[WC] TaZn2 (Fd-3m, no. 227): density of states within about 0.2 eV of the Fermi level = 0.377 states/eV per atom
[DFT-PBE] VSnS2Se2 (P3m1, no. 156): density of states within about 0.2 eV of the Fermi level = 0.420 states/eV per atom, spin polarisation near the Fermi level = 77.97 %, largest spin moment on one atom = 1.281 μB
[BLYP] Co3NiGe4 (R3, no. 146), -1.6% biaxial strain parallel to (0001) (remark: doubtful: the k-mesh, or the interpolation on it, may be too coarse): density of states within about 0.2 eV of the Fermi level = 0.488 states/eV per atom
[DFT (LDA)] B2 RuZr: density of states within about 0.2 eV of the Fermi level = 0.307 states/eV per atom, mean Fermi velocity = 6.445 10⁵ m/s
[DFT-r2SCAN] RuCr2MoN4 (Pmm2, no. 25): density of states within about 0.2 eV of the Fermi level = 0.589 states/eV per atom
[DFT-PBE] NbAl (P-6m2, no. 187): density of states within about 0.2 eV of the Fermi level = 0.672 states/eV per atom, mean Fermi velocity = 4.800 10⁵ m/s
[DFT-PBE] WVC2 (Pmm2), -1.5% biaxial strain in the (100) plane: density of states within about 0.2 eV of the Fermi level = 0.720 states/eV per atom, mean Fermi velocity = 3.072 10⁵ m/s, energy relative to the unstrained cell = 9.924 meV/atom, mean in-plane stress, positive in tension = -10.81 GPa
[DFT-PBE] NaSnHBr2 (P4/mmm, no. 123): density of states within about 0.2 eV of the Fermi level = 0.173 states/eV per atom
[DFT-PBE] RuCoSi4 (R-3m, no. 166), at p = 3 GPa: density of states within about 0.2 eV of the Fermi level = 0.336 states/eV per atom
[vdW-DF-C09] NiAg2Cu4 (I4mm, no. 107), (001)-plane biaxial strain: -4.5%, cell clamped out of plane: density of states within about 0.2 eV of the Fermi level = 0.322 states/eV per atom
[revTPSS] mercurous oxide (Hg2O) (Pn-3m, no. 224), at p = 2 GPa (remark: doubtful): density of states within about 0.2 eV of the Fermi level = 0.210 states/eV per atom
[rev-vdW-DF2] lithium indate (LiInO2) (P4/mmm, no. 123), at p = 10 GPa: density of states within about 0.2 eV of the Fermi level = 0.068 states/eV per atom
[DFT-PBE] Cd4S3Se (R-3m), at 1.5 GPa (remark: doubtful): density of states within about 0.2 eV of the Fermi level = 0.073 states/eV per atom
[DFT-PBEsol] CoPtAl5 (Cm, no. 8): density of states within about 0.2 eV of the Fermi level = 0.411 states/eV per atom
[LAK] TaNbAsP (Imm2, no. 44), at p = 5 GPa: density of states within about 0.2 eV of the Fermi level = 0.144 states/eV per atom
[DFT-PBE] KCuInS3 (Imm2, no. 44): density of states within about 0.2 eV of the Fermi level = 0.384 states/eV per atom